First-principles data

[DFT-r2SCAN] Al₇RhRu₈O₃₂ [P1̄, #2]: G = 113 GPa, Young's modulus of elasticity = 292 GPa
[DFT-r2SCAN] Ba₂NiSn₆ [P3̄m1, #164]: magnetic moment = 0.00 μB per atom
[r2SCAN+rVV10] Ti3P-type Ta₃Ge: density ρ = 14.94 g/cc, decomposition energy (negative if stable) = -40 meV/atom, cohesive energy (E_coh) = 7.61 eV/atom, electronic density of states at the Fermi level N(E_F) = 0.47 per eV per atom [measured: Ta3Ge (Fe3P type, I-4): density = 14.83 g/cm³ (X-ray density, X-ray powder diffraction)]
[DFT-r2SCAN] Bi2Ti2O7 [Fd-3m], (211) surface (remark: perhaps lowered by a distortion): specific surface energy = 0.76 J/m2
[DFT-r2SCAN] n = 3 Ruddlesden-Popper Ca₄Ti₃O₁₀: density ρ = 3.88 g/cc, decomposition energy (negative if stable) = 7 meV/atom, cohesive energy (E_coh) = 6.40 eV/atom
[HSE06+D3] Cu₃SbTe₄ [I4̄2m, #121]: mean atomic volume = 26.5 Å³/atom
[DFT-r2SCAN] Pd13Al2 [C2/m], (201) surface: vacuum work function = 5.05 eV
[DFT-r2SCAN] (022̄1) PrMg₂Ni₉ surface [R3̄m, #166]: specific surface energy = 1.82 J/m2
[r2SCAN+rVV10] Ba₄Al₃Si₅ [P6̄m2, #187]: bulk elastic modulus = 53 GPa
[r2SCAN+rVV10] As₁₆S₁₇ [P2, #3]: density ρ = 3.34 g/cc, decomposition energy (negative if stable) = 23 meV/atom, cohesive energy (E_coh) = 3.21 eV/atom
[DFT-r2SCAN] (211) HoAl₃ surface [Pm3̄m, #221]: specific surface energy = 1.23 J/m2
[DFT-r2SCAN] Ca2Zn2As3 [C2/m], elements: metals (remark: another defect is cheaper): energy cost of the most favourable interchange of two atoms of different species = 2.11 eV
[DFT-r2SCAN] PbTcO3 [Imma]: density ρ = 9.29 g/cc, decomposition energy (negative if stable) = 11 meV/atom, cohesive energy (E_coh) = 5.01 eV/atom
[r2SCAN+rVV10] (010) LiNiPO₄ surface [Pnma, #62] (remark: about 0.8 eV less on a face of like energy): electron affinity E_ea calculated with a semilocal XC functional = 3.21 eV, IE (semilocal DFT) = 6.17 eV
[DFT-r2SCAN] (213̄0) SrPd₂Zn₃ surface [P6/mmm, #191]: vacuum work function = 3.18 eV
[DFT-r2SCAN] Os [Fm3̄m, #225]: mean energy for a set of vacant lattice sites = 3.01 eV
[DFT-r2SCAN] (101) Mg₂Zn₃SeS₄ surface [I4̄m2, #119]: specific surface energy = 0.65 J/m2
[DFT-r2SCAN] MoNi2Ir [Pnma]: computed VBM–CBM gap = 0.00 eV
[DFT-r2SCAN] ScPtP [Pnma, #62]: density ρ = 9.50 g/cc, decomposition energy (negative if stable) = -10 meV/atom, cohesive energy (E_coh) = 5.72 eV/atom, electronic density of states at the Fermi level N(E_F) = 0.05 per eV per atom
[DFT-HSE06] CaTa2O6 [Pnma]: formation enthalpy = -3.12 eV/atom
[r2SCAN+rVV10] MgPdIn₃ [I4mm, #107]: density ρ = 7.42 g/cc, decomposition energy (negative if stable) = 85 meV/atom, cohesive energy (E_coh) = 3.11 eV/atom, electronic density of states at the Fermi level N(E_F) = 0.37 per eV per atom
[DFT-r2SCAN] (110) Mg₅Rh₁₄B₁₀ surface [Fmmm, #69]: vacuum work function = 4.68 eV
[DFT-r2SCAN] BaRe2O8 [P-3m1]: mean atomic volume = 18.6 Å³/atom
[DFT-r2SCAN] Ho₂Al₃ [Fdd2, #43]: mean atomic volume = 22.0 Å³/atom